Calculated properties

| crystal | system | functional | remark | result |
|---|---|---|---|---|
| (2×1)-O/W(110) with 1/2 ML of O at 3-fold sites | reaction MoO2Cl2 → MoOCl2* + O* at a full inhibitor layer of aniline (bound by aniline → C6H6N* + ½ H2; 3.5 per nm²), 1.70 nm² supercell | optB88-vdW//r²SCAN+rVV10 | not checked against measurements | adsorbed-product state energy with respect to the isolated reactants -0.35 eV |
| a-HfO2 with a surface OH coverage of 6.7 per nm² | reaction O-H* + HfCl4 → O-HfCl3* + HCl at a full inhibitor layer of p-toluidine (bound by toluidine + OH* → C7H8N* + H2O; 4.2 per nm²), 1.19 nm² supercell | r²SCAN+rVV10 | not checked against measurements; one patch of a glass that a learned potential made; other bonds change too | adsorbed-product state energy with respect to the isolated reactants 0.33 eV; reaction energy from the separated reactants to the separated products 0.72 eV |
| a-SiO2 with a surface OH coverage of 4.1 per nm² | reaction O-[C3H9Si]* + Co(iPr-amd)2 → O-Co(iPr-amd)* + [C3H9Si]iPr-amd (Co(iPr-amd)2 = bis(N,N'-diisopropylacetamidinato)cobalt) at a full inhibitor layer of (dimethylamino)trimethylsilane (bound by SiMe3(NMe2) + H* → SiC3H9* + C2H7N; 2.8 per nm²), 1.45 nm² supercell | optB88-vdW//r²SCAN+rVV10 | not checked against measurements; one patch of a glass that a learned potential made; the slab has a lower form | adsorbed-product state energy with respect to the isolated reactants 1.30 eV |
| pristine (100) surface of TiN | reaction [C3H4F3S]* + MoCl5 → Cl* + [C3H4F3S]MoCl4 at a full inhibitor layer of CF3C2H4SH (bound by CF3C2H4SH → C3H4SF3* + ½ H2; 5.6 per nm²), less one molecule per cell,, 1.78 nm² supercell | r²SCAN+rVV10 | not checked against measurements; in the adsorbed product the ligand only bridges to the surface; other bonds change too | adsorbed-product state energy with respect to the isolated reactants -1.70 eV |